r2SCAN run on orthorhombic Zn6Te5S (#23) finished: CBM effective mass = 0.10 m₀
r2SCAN+SOC run on NbCu3Al (Cmcm), +0.75% uniaxial strain along [001] finished: computed E_gap = 0.00 eV
r2SCAN run on tetragonal K2SnBrI3 (#107) finished: ΔH_f = -1.31 eV atom⁻¹
PBEsol run on orthorhombic Cu2CoI4 (#42), (001) in-plane biaxial strain of +1.5% finished: onset of the high-absorption region (α ≥ 10/μm) = 0.807 eV, optical reflectivity at a wavelength of 589 nm = 13.77 %, RI at 589 nm = 1.997, absorption index k at 589 nm = 0.530, RI at 193 nm = 2.498, absorption index k at 193 nm = 1.389
PBEsol run on GdOH (R-3m), +1.5% biaxial strain in the (0001) plane finished: ε_⊥ (normal to the (0001) plane) = -1.042 %
TM run on tetragonal zinc selenate (#88) finished: computed E_gap = 2.38 eV
vdW-DF2 run on rhombohedral CaPdGaGe (#160) finished: ΔH_f = -0.55 eV atom⁻¹
PBEsol run on tetragonal HfRh4Ag2Si (#123) finished: c44 = 79.89 GPa, ν_H = 0.388, v_L (polycrystal) = 4.882 km/s, transverse acoustic velocity v_T in polycrystalline form = 2.086 km/s, Θ_D (elastic) = 286.5 K
r2SCAN+D3(BJ) run on orthorhombic TaW3Se8 (#25), (010) in-plane biaxial strain of +1.6% finished: unit-cell edge length a = 3.393 Å, cell parameter along the b axis = 12.88 Å, lattice parameter c = 5.879 Å, mass density = 8.819 g/cm3, mean nearest-neighbour (NN) spacing = 2.550 Å, smallest first-neighbour distance of tungsten = 2.543 Å
PET-MAD-S 1.6 (machine-learned potential) run on tetragonal AuIn3As2S2 (#115) finished: ΔH_f = -0.37 eV atom⁻¹
r2SCAN run on orthorhombic Ca3YNP2 (#71), +1.5% [001] uniaxial strain finished: harmonic mean of the directional hole effective masses = 0.311 m₀, E(ε) − E(0) = 1.939 meV atom⁻¹, σ (uniaxial, tension positive) = 1.934 GPa
PBEsol run on rhombohedral ZnGeH6 (#148) finished: DOS near E_F (about ±0.2 eV) = 0.122 states/eV per atom